{"compound": "GaN (gallium nitride)", "system": "manganese atom occupying a gallium lattice site complexed with a phosphorus atom occupying a nitrogen lattice site (MnGa–PN), charge +1, spin 3/2, about Cs symmetry, nucleus: Ga with 4 N at 1.92 to 1.99 Å, 2.92 Å from the atom with the most spin", "method": "PBEsol on HSE06 geometries", "remark": "the isotropic part lacks core polarization", "isotropic ⁶⁹Ga hyperfine coupling a [MHz]": 21.1, "axial ⁶⁹Ga hyperfine coupling b (A∥ = a + 2b) [MHz]": 1.40}